Simulation summary

At the LDA level, the Cd_Hg× defect in CdHgZn2Se4 (space group No. 1) (vs. pure elements, 32 atoms/cell) (remark: doubtful: it includes the strain energy of another functional's geometry) shows a formation energy of -0.65 eV.
At the HSE06 level, a (100)-oriented Ga3Al2P3Sb2 surface (space group No. 44) (6.1 Å slab) shows a computed smallest direct gap of 1.109 eV.